Calculated properties

Q: What does RPBE give for NiAl (R-3m)?
A: The density of states within about 0.2 eV of the Fermi energy is 0.395 states/eV per atom and the Fermi velocity averaged over the Fermi surface is 6.357 10⁵ m/s.

Q: What does SCC-DFTB (tight binding) give for silver(10-11) surface (R-3m) (7.4-Å-thick slab)?
A: The density of states within about 0.2 eV of the Fermi energy is 0.336 states/eV per atom.

Q: What does PBEsol give for a (0001)-oriented film of antimony (roughly 15 Å in thickness, outermost Sb sites occupied by Sn)?
A: The density of states within about 0.2 eV of the Fermi energy is 0.706 states/eV per atom.

Task: estimate the PBEsol result for Fe2MnSi(110) surface (Fm-3m) (5.8-Å-thick slab) (remark: doubtful).
Answer: density of states within about 0.2 eV of the Fermi energy 1.176 states/eV per atom, spin polarization near the Fermi level 43.00 % and maximum site-projected spin moment 2.487 Bohr magnetons